| formula | space group | system | method | remark | result |
|---|---|---|---|---|---|
| rhombohedral CrCl3 | R-3 | sheet, 1 layer | rev-vdW-DF2 | - | ionization potential 6.77 eV |
| PdCeSb2 | P4/nmm, No. 129 | neutral palladium-on-antimony antisite (Pd_Sb) (8-fold site), relative to the pure elements, supercell of 32 atoms | OFR2 | doubtful: it includes the strain energy of another functional's geometry | defect formation energy 0.57 eV |